Simulation summary

With r2SCAN+rVV10, we obtain for the (100) La3RuN5 surface in P4/ncc a work function φ of 1.50 eV.
With r2SCAN, we obtain for the (10-12) ZrAg2 surface in P6/mmm a work function φ of 3.83 eV.